DFT results

HISS run on an O vacancy near the interface of Al2O3 on As-terminated In0.5Ga0.5As(001), 3.6 Å into the amorphous Al2O3 from interface 2, the lower As-terminated (001) face of In0.5Ga0.5As against Al2O3, at a site bonded to 3 Al (remark: one site in one model; a metastable level in HSE06; includes a wider rearrangement of the stack; not converged with the cell's size; the same calculation in HSE06 missed its lab check) finished: defect transition level (+1/0) above E_V of In0.5Ga0.5As = 0.36 eV
TASK run on Ga-vacancy defect near the interface of a pseudomorphically strained In0.5Ga0.5As epilayer on InP(001), depth 8.1 Å in In0.5Ga0.5As from interface 1, 4 As nearest neighbours (remark: one site in one model; one charge is only metastable; the defect moves or rebonds away from this site; the same calculation in HSE06 missed its lab check) finished: defect transition level (+3/+2) above E_V of In0.5Ga0.5As = -0.07 eV